Computed values

When trigonal IrCuAl3 (P3m1) is calculated with SevenNet-l3i5 (machine-learned potential) (remark: without LO-TO splitting), the ω_max(Γ) is 349 cm⁻¹.